First-principles data

Calculations on TiWNi₂(110) in P4/mmm (5.6 Å thick layer) with GGA-PBE yield a magnetization M of 0.1 μB per atom.
With r²SCAN+rVV10, we obtain for CuCdHf₂O₆ in R3 a magnetization M of 0.1 μB per atom.
With HSE06 hybrid DFT, we obtain for ReWS3Se in P3m1 a magnetization M of 0.1 μB per atom.
With r2SCAN meta-GGA, we obtain for Ti₃VO₈ in Cm a magnetization M of 0.1 μB per atom.
Calculations on the (110) surface of GdVO4 in I41/amd (5.1 Å film) with LAK yield a magnetization M of 1.2 μB per atom.
With GGA-PBEsol, we obtain for Fe₃C in R3̄c a magnetization M of 1.3 μB per atom. Measurements on Fe3C (cementite, Pnma) find a saturation moment per atom of 1.2 μB (291 K, average per Fe atom at 18 C).
Calculations on a nanosheet of ZnCoBr₄ with WC yield a magnetization M of 0.5 μB per atom.
Calculations on Co₂Cu(001) in P2/m (18.2 Å thick layer) with rev-vdW-DF2 yield a magnetization M of 1.1 μB per atom.
With revPBE, we obtain for IrCo₂Ni(110) in Pmmm (8.4 Å thick layer) (remark: not the ground state) a magnetization M of 1.2 μB per atom.
With GGA-PBEsol, we obtain for a slab cut parallel to the (010) plane of CrMnAs₂ (~12 Å thick, indexed on the ordered crystal's axes, outermost Cr replaced by Mo) a magnetization M of 0.7 μB per atom.
With WC, we obtain for L10 NiFe in P4/mmm a magnetization M of 1.6 μB per atom. As measured, Fe0.5Ni0.5 (alloy, Fm-3m) has a saturation moment per atom of 1.56 μB (single crystal, 300 K, disordered, volume magnetization).
With r2SCAN meta-GGA, we obtain for Fe₂CoPt in Cmcm a magnetization M of 2.0 μB per atom.
With GGA-PBE, we obtain for the (111) surface of Co in Fm-3m (8.1 Å film) a magnetization M of 1.7 μB per atom.
With DFT-LDA, we obtain for CoRh(110) in P4/mmm (7.5 Å thick layer) a magnetization M of 0.9 μB per atom.
Calculations on a slab cut parallel to the (100) plane of Na₂Au₃ (~7 Å thick, outermost Au replaced by Ni) with GGA-PBE yield a magnetization M of 0.3 μB per atom.
With GGA-PBEsol, we obtain for the (001) surface of CoAl in C2/m (3.9 Å film) (remark: doubtful) a magnetization M of 0.2 μB per atom.
Calculations on the (11-20) surface of MnCoSeTe in P3m1 (8.0 Å film) with GGA-PBE (remark: doubtful) yield a magnetization M of 1.0 μB per atom.
With GGA-PBEsol, we obtain for Gd₂O₂Se in P3̄m1 a magnetization M of 2.8 μB per atom.
Calculations on Ti3CrFe4S8 in P-3m1 with DFT-LDA yield a magnetization M of 0.7 μB per atom.
With GGA-PBE, we obtain for L12 WCo₃(111) (4.1 Å thick layer) a magnetization M of 0.5 μB per atom.
With LDA+U, we obtain for MnCo₂ZnF₈ in Pm (remark: doubtful: the cell isn't fully relaxed) a magnetization M of 0.9 μB per atom.
Calculations on CrAu₄(110) in I4/m (13.8 Å thick layer) with GGA-PBE yield a magnetization M of 0.8 μB per atom.
Calculations on L12 FeNi₃(111) in Pm3̄m (8.1 Å thick layer) with GGA-PBEsol yield a magnetization M of 1.2 μB per atom.
With GGA-PBE, we obtain for a slab cut parallel to the (110) plane of Fe₃Ni₂ (film thickness ~8 Å, {321}-oriented with respect to the parent cubic axes, Mn in place of the outermost Fe) a magnetization M of 2.1 μB per atom.